Simulation summary

We ran r2SCAN on ZrCoGe2Si2 (R3m) (on the lattice of TiCoGe2Si2) and found that its electrical resistivity at 300 K is 17 μΩ-cm.
When MoPt3 (I4/mmm, No. 139) is calculated with r²SCAN+SOC, the E_f is -0.3 eV per atom.
When MgY2SnO6 (R-3, No. 148) is calculated with LDA (remark: without LO-TO splitting), the highest optical phonon frequency at Γ is 673 cm⁻¹.
When CdRuNiPb (F-43m, No. 216) is calculated with SevenNet-0 (machine-learned potential), the lowest zone-center optical phonon frequency (negative if imaginary) is 83.51 cm⁻¹.